First-principles data

1. O-precovered Ru(0001) (0.25 ML, hcp sites, 2×2), Si atom (bonded to 2 Cl, and to O and Ru of the surface) of intact adsorbed SiCl2, surface coverage 0.99 nm⁻²: r2SCAN on r2SCAN+rVV10 geometries (remark: a bond of the surface opens) ground-state q_Bader(Si) 2.26 e, Q_Bader of Si (final state, incl. core-hole charge) 1.64 e, Bader electrons gained by the adsorbate upon core-hole creation (overestimates the charge transfer) 1.18
2. O vacancy holding one H in amorphous Ga-Zn oxide (Ga:Zn = 2:1), q = -1, d(H–Ga) = 1.61 Å, d(H–Zn) = 1.69 Å, d_min(H···O) = 2.41 Å: DFT (r2SCAN) (remark: a learned potential made the glass; this method's wavenumbers just missed their lab check) maximum harmonic vibrational wavenumber of H 1938 cm⁻¹, H Bader charge -0.45 e
3. gas-phase reaction FeI2 → FeI + I: CCSD(T)//PBE0-D3(BJ) (remark: a ground state's spin is unsure; a large T1 diagnostic) BDE at 298 K 355.1 kJ/mol
4. CH₄ on an unpassivated Si(100) wafer surface, p(2×2) with buckled dimers, molecularly adsorbed at 0.85 per nm²: HSE06-D3//r2SCAN+rVV10 (remark: the same calculation in r2SCAN+rVV10 missed its lab check) energy of adsorption, negative when adsorption is favorable -0.24 eV